Calculated properties

Formula	Symmetry	Functional	Mean on-site interatomic force constant (IFC) for Co [N/m]	Mean on-site interatomic force constant (IFC) for Mn [N/m]	Mean on-site interatomic force constant (IFC) for Cr [N/m]	Mean on-site interatomic force constant (IFC) for O [N/m]
CoMnCrO4	P4122	r2SCAN+U	180	323	378	216